Simulation summary

We ran rev-vdW-DF2 on the band of the Si-O stretch of O bonded to Hf and Si (mixed with the O-C stretch of CH3 bonded to O; one mode per cell) at the reacting site after the step O-H* + Hf(OMe)4 → O-Hf(OMe)3* + MeOH on hydroxylated (101) face of α-cristobalite SiO2 with 4.9 OH nm⁻² present as single silanols (cell covering 1.6 square nanometres) (remark: the product may have lower forms) and found that its mean length of the bonds involved in the stretch is 1.615 Å. When the band of the symmetric Mo-O stretch of O bonded to Ga and Mo (mixed with the Ga-O stretch of O bonded to Ga and Mo; one mode per cell) at the reacting site after the step O-H* + O-MoO2Cl* → (O)2MoO2* + HCl (earlier: MoO2Cl2 binds at O-H and loses Cl as HCl) on amorphous InGaZnO4 surface model (OH coverage = 6.9 nm⁻²) (cell covering 1.2 square nanometres) is calculated with r2SCAN+rVV10 (remark: one small patch, and a learned potential made the glass; the product may have lower forms), the mean length of the bonds involved in the stretch is 1.846 Å, the Cartesian interatomic force constant along the bond is 24.9 eV/Å² and the participation of the named motion in the band is 57 %. We ran rev-vdW-DF2 on the band of the antisymmetric Si-C stretch of C bonded to four Si (mixed with the rock of SiH3 bonded to C; the lower in wavenumber of 2 such; 2 modes per cell) at the reacting site after the step Si2H6(g) → SiH3* + SiH3* (at the two atoms of one dimer (bare Si and bare C)) on H/Si(001)-(2×1) (fully covered apart from the reacting sites) (cell covering 2.4 square nanometres) (remark: the product may have lower forms) and found that its mean length of the bonds involved in the stretch is 1.983 Å. When the band of the symmetric N-H stretch of hydrogen-bonded NH2 bonded to Si (one mode per cell) at the reacting site after the step N-H* + SiMe3(NMe2) → N-SiMe3* + HNMe2 on β-Si3N4(10-10) with 4.5 NH2/nm² and 4.5 NH/nm² (cell covering 1.3 square nanometres) is calculated with r2SCAN+rVV10 (remark: the product may have lower forms), the mean length of the bonds involved in the stretch is 1.017 Å, the Cartesian interatomic force constant along the bond is 39.3 eV/Å² and the d(H···N) is 2.14 Å. When the band of the C-C stretch of CH3 bonded to C (mixed with the rock of CH3 bonded to C; symmetric N-C stretch of CH bonded to two C and N; the 2nd highest in wavenumber of 4 such; one mode per cell) at the reacting site after the step SiH3(NiPr2) → SiH3* + NiPr2* on adsorbate-free Ru(0001) (cell covering 1.0 square nanometres) is calculated with r2SCAN+rVV10 (remark: the product may have lower forms), the mean length of the bonds involved in the stretch is 1.528 Å, the Cartesian interatomic force constant along the bond is 16.3 eV/Å² and the participation of the named motion in the band is 37 %. When the band of the Hf-O stretch of OH bonded to two Hf (mixed with the bend of OH bonded to two Hf; one mode per cell) at the reacting site after the step (O)2HfCl2* + H2O → (O)2HfCl(OH)* + HCl (earlier: HfCl4 binds at O-H and loses Cl as HCl, then the grafted group loses Cl as HCl to another O-H) on hydroxylated monoclinic HfO2(-111), with 2.3 terminal OH and 2.3 bridging OH per nm² (1.3 nm² cell) is calculated with rev-vdW-DF2 (remark: the product may have lower forms), the mean length of the bonds involved in the stretch is 2.040 Å. When the band of the O-H stretch of weakly hydrogen-bonded OH bonded to two Al (the 3rd highest in wavenumber of 3 such; one mode per cell) at the reacting site after the step Ru(dmbd)(CO)3 → Ru(dmbd)(CO)2* + CO (dmbd = 2,3-dimethylbutadiene) on hydroxylated α-Al2O3(0001), with 15.3 bridging OH per nm² (1.4 nm² cell) is calculated with rev-vdW-DF2 (remark: the product may have lower forms), the mean length of the bonds involved in the stretch is 0.975 Å.